Simulation summary

compound  system  method  remark  result
amorphous Al₀.₇₂B₀.₂₈O₁.₅  -  r2SCAN meta-GGA  a learned potential made the glass  static dielectric constant 6.832
amorphous Fe46Ni39B15  -  r2SCAN meta-GGA  a learned potential made the glass; some cells are partly ordered  harmonic heat capacity (500 K) 0.471 J/(g K); harmonic heat capacity (600 K) 0.477 J/(g K)
amorphous Ga₁₆Ge₅₀S₃₄  -  r2SCAN meta-GGA  a learned potential made the glass  static dielectric constant 16.827
amorphous Se₅₂Si₄₀Te₈  -  r²SCAN+rVV10  a learned potential made the glass; this method failed its lab check; its conductivities tend to be low  Allen-Feldman thermal conductivity (100 K) 0.132 W/(m K); Allen-Feldman thermal conductivity (150 K) 0.148 W/(m K); Allen-Feldman thermal conductivity (200 K) 0.157 W/(m K); Allen-Feldman thermal conductivity (250 K) 0.163 W/(m K); Allen-Feldman thermal conductivity (400 K) 0.172 W/(m K); Allen-Feldman thermal conductivity (500 K) 0.174 W/(m K)
amorphous O₀.₆Sr₀.₂Ti₀.₂  arsenic substitutional on titanium (As_Ti), averaged over sites  HSE06 hybrid DFT  this method failed its lab check; a learned potential made the glass  transition level above valence band (+1/0) 3.86 eV; transition level below conduction band (+1/0) 0.94 eV; transition level above valence band (0/-1) 2.19 eV; transition level below conduction band (0/-1) 2.61 eV; transition level above valence band (+1/-1) 3.03 eV; transition level below conduction band (+1/-1) 1.78 eV
amorphous As₂₂Ge₂₀Sb₂₁Te₃₇  -  r²SCAN+rVV10  a learned potential made the glass  density 5.518 g/cm³; Young's modulus 26.029 GPa; mean coordination 2.907; mean bond length 2.681 Å; formation energy 0.064 eV/atom
amorphous O₀.₆₂₅Al₀.₂₅Hf₀.₁₂₅  oxygen self-interstitial (Oᵢ)  HSE06 hybrid DFT  this method failed its lab check; a learned potential made the glass  standard deviation over sites of the transition level above valence band (0/-1) 0.28 eV; standard deviation over sites of the transition level above valence band (-1/-2) 0.51 eV; standard deviation over sites of the transition level above valence band (0/-2) 0.26 eV
amorphous Zn₀.₅₁In₀.₃₃Mg₀.₁₆O₁.₁₆₅  -  r²SCAN+rVV10  a learned potential made the glass  harmonic heat capacity (100 K) 0.208 J/(g K); harmonic heat capacity (150 K) 0.302 J/(g K); harmonic heat capacity (200 K) 0.373 J/(g K); harmonic heat capacity (250 K) 0.424 J/(g K); harmonic heat capacity (300 K) 0.459 J/(g K); harmonic heat capacity (400 K) 0.503 J/(g K)